| crystal | functional | remark | electronic energy of the transition structure in step 2 of the 2-step singlet mechanism referenced to the isolated reactants [kJ mol⁻¹] |
|---|---|---|---|
| gas-phase ligand exchange WH2Cp2 + AlCl3 → WH2CpCl + AlCpCl2 | r2SCAN-D4 on a saddle from the learned potential OrbMol-v2 | not checked against measurements; DFT didn't confirm this saddle | 108.5 |